Simulation summary

HSE06+SOC gives n-type carriers in CaMgGeO4 (Pnma) a thermoelectric power (TEP) at 600 K with doping of 1e+18 per cubic centimetre of -475 uV/K, a thermoelectric power (TEP) at 600 K with doping of 1e+19 per cubic centimetre of -280 uV/K and a thermoelectric power (TEP) at 600 K with doping of 1e+20 per cubic centimetre of -112 uV/K.

r2SCAN+SOC gives electrons in Ba3AsN (C2/m) a thermoelectric power (TEP) at 600 K with doping of 1e+18 per cubic centimetre of -580 uV/K, a thermoelectric power (TEP) at 600 K with doping of 1e+19 per cubic centimetre of -384 uV/K, a thermoelectric power (TEP) at 600 K with doping of 1e+20 per cubic centimetre of -209 uV/K and a thermoelectric power (TEP) at 600 K with doping of 1e+21 per cubic centimetre of -88 uV/K.

r2SCAN+SOC predicts that n-type carriers in fibrous red phosphorus (P) has a thermoelectric power (TEP) at 600 K with doping of 1e+18 per cubic centimetre of -695 uV/K, a thermoelectric power (TEP) at 600 K with doping of 1e+19 per cubic centimetre of -497 uV/K, a thermoelectric power (TEP) at 600 K with doping of 1e+20 per cubic centimetre of -300 uV/K and a thermoelectric power (TEP) at 600 K with doping of 1e+21 per cubic centimetre of -110 uV/K.

r2SCAN+SOC gives n-type carriers in Mg2Ga2Se2S3 (P-3m1) a thermoelectric power (TEP) at 600 K with doping of 1e+18 per cubic centimetre of -411 uV/K, a thermoelectric power (TEP) at 600 K with doping of 1e+19 per cubic centimetre of -229 uV/K and a thermoelectric power (TEP) at 600 K with doping of 1e+20 per cubic centimetre of -129 uV/K.

r2SCAN+SOC gives n-type carriers in Th3P4-type Th3Sb4 (remark: The undoped crystal's own electrons and holes change the coefficient by 10 μV/K or more up to 10¹⁹ per cm³ at 300 K, up to 10²⁰ at 600 K and up to 10²⁰ at 900 K, and the second set's often at heavier doping and lower temperature too. Those values, of which some even have their sign reversed, hang on the gap, and on giving electrons and holes the same relaxation time. r2SCAN usually makes a gap too narrow. HSE06 gives these bands a gap of 0.07 eV) a thermoelectric power (TEP) at 600 K with doping of 1e+18 per cubic centimetre of -1 uV/K, a thermoelectric power (TEP) at 600 K with doping of 1e+19 per cubic centimetre of -39 uV/K, a thermoelectric power (TEP) at 600 K with doping of 1e+20 per cubic centimetre of -121 uV/K and a thermoelectric power (TEP) at 600 K with doping of 1e+21 per cubic centimetre of -71 uV/K.

HSE06+SOC predicts that electrons in CoAsS (Pmn21) has a thermoelectric power (TEP) at 600 K with doping of 1e+18 per cubic centimetre of -626 uV/K, a thermoelectric power (TEP) at 600 K with doping of 1e+19 per cubic centimetre of -433 uV/K, a thermoelectric power (TEP) at 600 K with doping of 1e+20 per cubic centimetre of -253 uV/K and a thermoelectric power (TEP) at 600 K with doping of 1e+21 per cubic centimetre of -136 uV/K.

r2SCAN+SOC predicts that electrons in AlGeTe (R-3m) (remark: The undoped crystal's own electrons and holes change the coefficient by 10 μV/K or more up to 10¹⁸ per cm³ at 900 K, and the second set's often at heavier doping and lower temperature too. Those values hang on the gap, and on giving electrons and holes the same relaxation time. r2SCAN usually makes a gap too narrow. HSE06 gives these bands a gap of 1.20 eV) has a thermoelectric power (TEP) at 600 K with doping of 1e+18 per cubic centimetre of -416 uV/K, a thermoelectric power (TEP) at 600 K with doping of 1e+19 per cubic centimetre of -248 uV/K, a thermoelectric power (TEP) at 600 K with doping of 1e+20 per cubic centimetre of -147 uV/K and a thermoelectric power (TEP) at 600 K with doping of 1e+21 per cubic centimetre of -69 uV/K.

HSE06+SOC predicts that n-type carriers in Zr3O3N2 (Cm) has a thermoelectric power (TEP) at 600 K with doping of 1e+18 per cubic centimetre of -646 uV/K, a thermoelectric power (TEP) at 600 K with doping of 1e+19 per cubic centimetre of -448 uV/K, a thermoelectric power (TEP) at 600 K with doping of 1e+20 per cubic centimetre of -253 uV/K and a thermoelectric power (TEP) at 600 K with doping of 1e+21 per cubic centimetre of -73 uV/K.

r2SCAN+SOC predicts that p-type conduction in Ag2CdSiTe4 (I-42m) (remark: The undoped crystal's own electrons and holes change the coefficient by 10 μV/K or more up to 10¹⁸ per cm³ at 600 K and up to 10¹⁹ at 900 K, and the second set's often at heavier doping and lower temperature too. Those values, of which some even have their sign reversed, hang on the gap, and on giving electrons and holes the same relaxation time. r2SCAN usually makes a gap too narrow. HSE06 gives these bands a gap of 0.90 eV) has a thermoelectric power (TEP) at 600 K with doping of 1e+18 per cubic centimetre of 523 uV/K, a thermoelectric power (TEP) at 600 K with doping of 1e+19 per cubic centimetre of 360 uV/K, a thermoelectric power (TEP) at 600 K with doping of 1e+20 per cubic centimetre of 196 uV/K and a thermoelectric power (TEP) at 600 K with doping of 1e+21 per cubic centimetre of 92 uV/K.

r2SCAN+SOC gives n-type carriers in Rb2Be2Si2O7 (Pnn2) a thermoelectric power (TEP) at 600 K with doping of 1e+18 per cubic centimetre of -494 uV/K, a thermoelectric power (TEP) at 600 K with doping of 1e+19 per cubic centimetre of -298 uV/K and a thermoelectric power (TEP) at 600 K with doping of 1e+20 per cubic centimetre of -124 uV/K.

r2SCAN+SOC gives n-type carriers in NASICON-type KSn2(PO4)3 a thermoelectric power (TEP) at 600 K with doping of 1e+18 per cubic centimetre of -504 uV/K, a thermoelectric power (TEP) at 600 K with doping of 1e+19 per cubic centimetre of -308 uV/K and a thermoelectric power (TEP) at 600 K with doping of 1e+20 per cubic centimetre of -132 uV/K.

r2SCAN+SOC predicts that n-type carriers in NaBeB3O6 (Pna2_1) has a thermoelectric power (TEP) at 600 K with doping of 1e+18 per cubic centimetre of -519 uV/K, a thermoelectric power (TEP) at 600 K with doping of 1e+19 per cubic centimetre of -323 uV/K and a thermoelectric power (TEP) at 600 K with doping of 1e+20 per cubic centimetre of -144 uV/K.

r2SCAN+SOC gives holes in Pb3Ti2O7 (I4/mmm) a thermoelectric power (TEP) at 600 K with doping of 1e+18 per cubic centimetre of 609 uV/K, a thermoelectric power (TEP) at 600 K with doping of 1e+19 per cubic centimetre of 411 uV/K, a thermoelectric power (TEP) at 600 K with doping of 1e+20 per cubic centimetre of 216 uV/K and a thermoelectric power (TEP) at 600 K with doping of 1e+21 per cubic centimetre of 70 uV/K.

r2SCAN+SOC gives p-type conduction in Ba2AuN (R-3m) (remark: The undoped crystal's own electrons and holes change the coefficient by 10 μV/K or more up to 10¹⁸ per cm³ at 600 K and up to 10¹⁹ at 900 K, and the second set's often at heavier doping and lower temperature too. Those values, of which some even have their sign reversed, hang on the gap, and on giving electrons and holes the same relaxation time. r2SCAN usually makes a gap too narrow. HSE06 gives these bands a gap of 0.93 eV) a thermoelectric power (TEP) at 600 K with doping of 1e+18 per cubic centimetre of 544 uV/K, a thermoelectric power (TEP) at 600 K with doping of 1e+19 per cubic centimetre of 538 uV/K, a thermoelectric power (TEP) at 600 K with doping of 1e+20 per cubic centimetre of 343 uV/K and a thermoelectric power (TEP) at 600 K with doping of 1e+21 per cubic centimetre of 151 uV/K.

HSE06+SOC predicts that p-type conduction in SnNbF7 (P2_1/m) has a thermoelectric power (TEP) at 600 K with doping of 1e+18 per cubic centimetre of 795 uV/K, a thermoelectric power (TEP) at 600 K with doping of 1e+19 per cubic centimetre of 597 uV/K, a thermoelectric power (TEP) at 600 K with doping of 1e+20 per cubic centimetre of 398 uV/K and a thermoelectric power (TEP) at 600 K with doping of 1e+21 per cubic centimetre of 197 uV/K.

r2SCAN+SOC predicts that p-type conduction in C6H12O14P2Zn (P-1) (remark: The holes are so heavy that they may hop rather than move in bands, which the calculation assumes) has a thermoelectric power (TEP) at 600 K with doping of 1e+18 per cubic centimetre of 780 uV/K, a thermoelectric power (TEP) at 600 K with doping of 1e+19 per cubic centimetre of 582 uV/K, a thermoelectric power (TEP) at 600 K with doping of 1e+20 per cubic centimetre of 384 uV/K and a thermoelectric power (TEP) at 600 K with doping of 1e+21 per cubic centimetre of 184 uV/K.

r2SCAN+SOC gives holes in ErAgPb (P-62m) (remark: The undoped crystal's own electrons and holes change the coefficient by 10 μV/K or more up to 10²⁰ per cm³ at 300 K, up to 10²¹ at 600 K and up to 10²¹ at 900 K, and the second set's often at heavier doping and lower temperature too. Those values, of which some even have their sign reversed, hang on the overlap, and on giving electrons and holes the same relaxation time. r2SCAN can close a real gap. In the DFT code and without spin-orbit coupling, HSE06 gives these bands no gap) a thermoelectric power (TEP) at 600 K with doping of 1e+18 per cubic centimetre of -12 uV/K, a thermoelectric power (TEP) at 600 K with doping of 1e+19 per cubic centimetre of -11 uV/K, a thermoelectric power (TEP) at 600 K with doping of 1e+20 per cubic centimetre of -6 uV/K and a thermoelectric power (TEP) at 600 K with doping of 1e+21 per cubic centimetre of 42 uV/K.

HSE06+SOC gives p-type conduction in TlCuHfSe3 (Cmcm) a thermoelectric power (TEP) at 600 K with doping of 1e+18 per cubic centimetre of 564 uV/K, a thermoelectric power (TEP) at 600 K with doping of 1e+19 per cubic centimetre of 366 uV/K, a thermoelectric power (TEP) at 600 K with doping of 1e+20 per cubic centimetre of 174 uV/K and a thermoelectric power (TEP) at 600 K with doping of 1e+21 per cubic centimetre of 56 uV/K.

r2SCAN+SOC gives electrons in BaPd2Se4 (P21/m) (remark: The undoped crystal's own electrons and holes change the coefficient by 10 μV/K or more up to 10¹⁸ per cm³ at 600 K and up to 10¹⁹ at 900 K, and the second set's often at heavier doping and lower temperature too. Those values hang on the gap, and on giving electrons and holes the same relaxation time. r2SCAN usually makes a gap too narrow. HSE06 gives these bands a gap of 1.09 eV) a thermoelectric power (TEP) at 600 K with doping of 1e+18 per cubic centimetre of -523 uV/K, a thermoelectric power (TEP) at 600 K with doping of 1e+19 per cubic centimetre of -347 uV/K, a thermoelectric power (TEP) at 600 K with doping of 1e+20 per cubic centimetre of -160 uV/K and a thermoelectric power (TEP) at 600 K with doping of 1e+21 per cubic centimetre of -35 uV/K.

HSE06 gives p-type conduction in barium pentatitanate (P2_1/c) a thermoelectric power (TEP) at 600 K with doping of 1e+18 per cubic centimetre of 728 uV/K, a thermoelectric power (TEP) at 600 K with doping of 1e+19 per cubic centimetre of 530 uV/K, a thermoelectric power (TEP) at 600 K with doping of 1e+20 per cubic centimetre of 333 uV/K and a thermoelectric power (TEP) at 600 K with doping of 1e+21 per cubic centimetre of 144 uV/K.

HSE06+SOC predicts that holes in Ba3CdTa2O9 (P-3m1) has a thermoelectric power (TEP) at 600 K with doping of 1e+18 per cubic centimetre of 821 uV/K, a thermoelectric power (TEP) at 600 K with doping of 1e+19 per cubic centimetre of 623 uV/K, a thermoelectric power (TEP) at 600 K with doping of 1e+20 per cubic centimetre of 426 uV/K and a thermoelectric power (TEP) at 600 K with doping of 1e+21 per cubic centimetre of 233 uV/K.

HSE06+SOC gives n-type carriers in rhombohedral C3S (R3m) a thermoelectric power (TEP) at 600 K with doping of 1e+18 per cubic centimetre of -495 uV/K, a thermoelectric power (TEP) at 600 K with doping of 1e+19 per cubic centimetre of -300 uV/K and a thermoelectric power (TEP) at 600 K with doping of 1e+20 per cubic centimetre of -126 uV/K.

HSE06+SOC gives electrons in NaGeTaO5 (C2/c) a thermoelectric power (TEP) at 600 K with doping of 1e+18 per cubic centimetre of -562 uV/K, a thermoelectric power (TEP) at 600 K with doping of 1e+19 per cubic centimetre of -365 uV/K, a thermoelectric power (TEP) at 600 K with doping of 1e+20 per cubic centimetre of -185 uV/K and a thermoelectric power (TEP) at 600 K with doping of 1e+21 per cubic centimetre of -81 uV/K.

HSE06+SOC predicts that holes in Y3GaO6 (Cmc21) has a thermoelectric power (TEP) at 600 K with doping of 1e+18 per cubic centimetre of 724 uV/K, a thermoelectric power (TEP) at 600 K with doping of 1e+19 per cubic centimetre of 525 uV/K, a thermoelectric power (TEP) at 600 K with doping of 1e+20 per cubic centimetre of 327 uV/K and a thermoelectric power (TEP) at 600 K with doping of 1e+21 per cubic centimetre of 132 uV/K.

r2SCAN+SOC predicts that n-type carriers in SrGa2SiO6 (C2/c) has a thermoelectric power (TEP) at 600 K with doping of 1e+18 per cubic centimetre of -477 uV/K, a thermoelectric power (TEP) at 600 K with doping of 1e+19 per cubic centimetre of -282 uV/K and a thermoelectric power (TEP) at 600 K with doping of 1e+20 per cubic centimetre of -113 uV/K.

HSE06+SOC predicts that n-type carriers in MgHg3Se4 (P-43m) has a thermoelectric power (TEP) at 600 K with doping of 1e+18 per cubic centimetre of -255 uV/K and a thermoelectric power (TEP) at 600 K with doping of 1e+19 per cubic centimetre of -103 uV/K.

r2SCAN+SOC predicts that n-type carriers in Na2Zn2Si2O7 (Ama2) has a thermoelectric power (TEP) at 600 K with doping of 1e+18 per cubic centimetre of -482 uV/K, a thermoelectric power (TEP) at 600 K with doping of 1e+19 per cubic centimetre of -287 uV/K and a thermoelectric power (TEP) at 600 K with doping of 1e+20 per cubic centimetre of -118 uV/K.

HSE06+SOC gives p-type conduction in yttrium oxytungstate (P2/c) (remark: The holes are so heavy that they may hop rather than move in bands, which the calculation assumes) a thermoelectric power (TEP) at 600 K with doping of 1e+18 per cubic centimetre of 806 uV/K, a thermoelectric power (TEP) at 600 K with doping of 1e+19 per cubic centimetre of 608 uV/K, a thermoelectric power (TEP) at 600 K with doping of 1e+20 per cubic centimetre of 410 uV/K and a thermoelectric power (TEP) at 600 K with doping of 1e+21 per cubic centimetre of 214 uV/K.

HSE06+SOC gives n-type carriers in Cd4BeTe5 (I-4) a thermoelectric power (TEP) at 600 K with doping of 1e+18 per cubic centimetre of -317 uV/K, a thermoelectric power (TEP) at 600 K with doping of 1e+19 per cubic centimetre of -141 uV/K and a thermoelectric power (TEP) at 600 K with doping of 1e+20 per cubic centimetre of -45 uV/K.

HSE06+SOC predicts that p-type conduction in Sr6SeS5 (C2/m) has a thermoelectric power (TEP) at 600 K with doping of 1e+18 per cubic centimetre of 633 uV/K, a thermoelectric power (TEP) at 600 K with doping of 1e+19 per cubic centimetre of 435 uV/K, a thermoelectric power (TEP) at 600 K with doping of 1e+20 per cubic centimetre of 246 uV/K and a thermoelectric power (TEP) at 600 K with doping of 1e+21 per cubic centimetre of 106 uV/K.

HSE06+SOC predicts that p-type conduction in Ba3Hf2Se7 (I4/mmm) has a thermoelectric power (TEP) at 600 K with doping of 1e+18 per cubic centimetre of 638 uV/K, a thermoelectric power (TEP) at 600 K with doping of 1e+19 per cubic centimetre of 442 uV/K, a thermoelectric power (TEP) at 600 K with doping of 1e+20 per cubic centimetre of 259 uV/K and a thermoelectric power (TEP) at 600 K with doping of 1e+21 per cubic centimetre of 143 uV/K.

HSE06+SOC predicts that p-type conduction in AgIn2SbTe2 (I-4m2) has a thermoelectric power (TEP) at 600 K with doping of 1e+18 per cubic centimetre of 205 uV/K, a thermoelectric power (TEP) at 600 K with doping of 1e+19 per cubic centimetre of 319 uV/K, a thermoelectric power (TEP) at 600 K with doping of 1e+20 per cubic centimetre of 156 uV/K and a thermoelectric power (TEP) at 600 K with doping of 1e+21 per cubic centimetre of 52 uV/K.